Crystal  Symmetry  System  Theory  Result
LiO2RbZn  I-4m2  -  r²SCAN+D3(BJ)-ATM  ⟨ε_∞⟩ 3.266; long-wavelength refractive index n_∞ averaged over polarisation directions 1.807; birefringence Δn (n_e − n_o) -0.084
InAl3PAs3  Pmm2  -3% uniaxial strain along [010]  AM05  computed bandgap 0.98 eV